Computed values

crystal; space group; system; method; average distance from B to its 3 nearest neighbors [Å]; average distance from C to its 3 nearest neighbors [Å]
WBC; P2/c; 2 + 2 superlattice; DFT-r2SCAN; 1.745; 1.656